Compound & Symmetry & System & Theory & Remark & Result \\
\hline
clean W(110) surface & - & surface W atom (bonded to 10 W, and to W of the adsorbate; level with the adsorbate-free surface's top heavy atom; one of 2 alike) beside reacted WOCl4 (split into ClOW (on W) and 3 × Cl (on W)), θ = 0.88 nm⁻² & r2SCAN on r2SCAN+rVV10 geometries & other products may be lower & Bader charge on W in the ground state 0.08 e; W Bader charge (core-hole state, incl. hole charge) -0.56 e \\
hafnium zirconate & Pc & C_O-W_Hf associate, polar orthorhombic phase, Hf and Zr in alternate (001) planes, charge 0, on the O site with 2 Hf at 2.04 to 2.13 Å and 1 Zr at 2.17 Å, atom: W with 1 C at 1.78 Å and 6 O at 2.03 to 2.44 Å, part of the defect & r2SCAN & - & ground-state Bader charge of W 2.44 e \\